decomposition of surface-bound SiCl3CH3 to surface-bound CH3 and SiCl3 on silicon-terminated tetragonal MoSi2(112) by optB88-vdW//rev-vdW-DF2 (remark: the same calculation in rev-vdW-DF2 missed its lab check; a lower path, on which other bonds change too, may exist) → Ea from the adsorbed reactant 1.71 eV, TS energy vs. gas-phase reactant 1.16 eV
tetragonal TiAl (P4/mmm, no. 123), L10 structure, in tension along [001], other stresses relaxed by r2SCAN meta-GGA → transverse strain along [100] at 15% tensile strain -3.8 %, transverse strain along [100] at 17.5% tensile strain -4.1 %
capture of a free electron by vapor-phase MnBr(CO)4 with dissociation to MnBr(CO)3⁻ + CO by B2GP-PLYP-D3(BJ)//ωB97X-D3(BJ) (remark: not checked against measurements; the double hybrid and the other functionals disagree; spin-contaminated) → minimum energy thermochemically required for the reaction at 0 K -0.18 eV
CuAl2 (θ phase) (211) twin boundary with Co on Cu sites, lowest-energy site, one solute atom per 0.74 nm² by r2SCAN meta-GGA → minimum Co-Al distance from the solute 2.38 Å, minimum Co-Cu distance from the solute 2.45 Å, atoms-in-molecules (AIM) charge of the Co solute atom -3.74 e, Voronoi polyhedral volume of the Co solute atom 11.1 Å^3
a-InGaZnO4 (low density, 5.24 g/cc), In atom (neighbours O at 2.06, 2.10, 2.14, 2.24, 2.51 and 2.54 Å; nearest metal Zn at 3.13 Å; 4.77 Å from the defect) at an O vacancy (charge +1; the missing O was bonded to 2 Ga and 1 Zn; nearest metals Zn at 1.8 Å, Ga at 1.8 Å, Ga at 2.8 Å, Ga at 3.7 Å and In at 3.9 Å) by LAK on r²SCAN geometries (remark: a learned potential made the glass; this form is never the stable one in HSE06) → spin-up minus spin-down s-electron count in the atomic PAW sphere 0.003 electrons, np↑ − np↓ within the atomic PAW sphere 0.001 electrons, local d spin magnetization in the PAW sphere 0.001 electrons
amorphous Si28B6P4O75 (BPSG, 3 B : 2 P : 14 Si), reaction P=O + HF → P(F)-OH of one molecule with one P=O bond, at one 1.46 Å bond picked for a low transition state and for a low product, with the attacked P bonded to 4 O, and the double bond's O to 1 P by r²SCAN on r²SCAN+rVV10 geometries (remark: barely checked against measurements; the glass is a bond-switching model; other bonds change too; probably about 0.2 eV too low, to judge by coupled cluster on molecules; the highest of 2 saddles) → barrier height ΔE‡ relative to the infinitely separated molecule and glass 0.14 eV, Ea (from the molecule's lowest state next to the bond) 0.53 eV
CH2CHC adsorbed on Co(0001) by RPBE//rev-vdW-DF2 (remark: the same calculation in rev-vdW-DF2 missed its lab check) → formation energy referenced to gas-phase CH4 and H2 4.27 eV
Ru (10-10), bare, butanethiol adsorbed, in-plane cell area 0.92 nm² by RPBE//r²SCAN+rVV10 (remark: not checked against measurements; its electronic state is in doubt; r2SCAN+rVV10's magnetism here may be an artefact) → adsorption energy of the intact molecule, negative when bound -0.67 eV
the aqueous reaction HCl + SiF(OSiH3)3 → SiFCl(OSiH3)2 + SiH3(OH), undissociated molecules at 1 mol/L in pure water, no explicit solvent by LC-ωPBE-D3(BJ)/SMD//B3LYP-D4 (remark: checked against only a few measurements) → ΔrG(25 °C) 22.5 kJ/mol
Ge(OH)3-OSiH3 + HF + H3O⁺ reaction (aqueous, Ge-O cleavage, SiGe oxide cluster model), extra explicit H2O: 3, etchant: 1 mol/L, preassociated, mechanism: associative by ωB97M-V/SMD//B3LYP-D4 (remark: this method missed its lab check; in ωB97M-V/SMD it lies below a neighboring minimum, so is no barrier from that side) → ΔG(separated reactants → TS2) at 25 °C (H transfer) 21.3 kJ/mol
one N atom replacing one O atom in amorphous In-Ga-Zn oxide (In:Ga:Zn atomic ratio 10:1:1), oxygen site, original nearest neighbors: Ga 1.87 Å, In 2.19 Å, In 2.31 Å by HSE06 hybrid DFT (remark: a learned potential made the glass; not checked against measurements, and a related check on crystals missed; the RPA puts such levels lower in energy; one site in one model) → E_CBM - E(1+/1-) 0.37 eV
lone H adatom on free-standing phosphorene-like (puckered) monolayer SnSe by r²SCAN+rVV10 (remark: not checked against measurements) → zero-charge defect formation energy, H2 gas reservoir 1.17 eV